DFT results

Formula & Symmetry & System & Theory & Remark & Result \\
\hline
Li$_{4}$HF$_{3}$ & No. 221 & +0.75% shear strain between [110] and [001] & r2SCAN+D4 & - & computed bandgap energy 7.92 eV \\
RuCo2Ni2 & R-3m & +1.6% biaxial strain in the (0001) plane, other dimensions held & r2SCAN meta-GGA & - & lowest zone-center optical phonon frequency (negative if imaginary) 76.81 1/cm \\
Zn$_{4}$Cd$_{2}$S$_{3}$Te$_{3}$ & No. 156 & - & r2SCAN meta-GGA & - & harmonic average of the effective mass of holes over crystal directions 0.326 mₑ \\
Mg2PtSn & P63/mmc & - & r2SCAN meta-GGA & - & computed bandgap energy 0.00 eV \\
SnIn$_{4}$ & No. 12 & -1.5% biaxial strain in the (001) plane & r2SCAN meta-GGA & doubtful & total energy per atom referenced to zero strain 3.410 meV atom⁻¹ \\
IrTiGe & No. 216 & - & PET-MAD-S 1.6 (machine-learned potential) & - & lowest zone-center optical phonon frequency (negative if imaginary) 151.9 1/cm \\
As$_{4}$S$_{3}$O & No. 1 & - & r2SCAN+D3(BJ) & without LO-TO splitting & ω$_{max}$(Γ) 533 1/cm \\
Li2AgAuHfS4 & I222 & - & PET-OMAD-S+D3(BJ) (machine-learned potential) & without LO-TO splitting & ω$_{max}$(Γ) 467 1/cm \\